Computed values

[SCAN] tetragonal CrHf₂In (No. 123), neutral oxygen at an interstitial site, cell size N_atoms = 32: DOS within ~0.4 eV of EF = 0.611 states/eV per atom
[PET-OMat-S (machine-learned potential)] orthorhombic CuMo₅Nb₆ (No. 71): lowest zone-center optical phonon frequency (negative if imaginary) = 116.6 cm^-1
[PBEsol] TiCuSn4 (P4/mcc), Nb substituting for Ti, 1 in 4: energy of substitution = 0.31 eV
[r²SCAN] hexagonal HSSc (No. 187), cadmium substituting for scandium, 1 out of 8 (remark: doubtful: the moment doesn't fit the electron count, so bands are partly filled on this k-mesh): cell spin magnetic moment = 0.630 μB, largest single-site spin moment (m_max) = 0.094 μB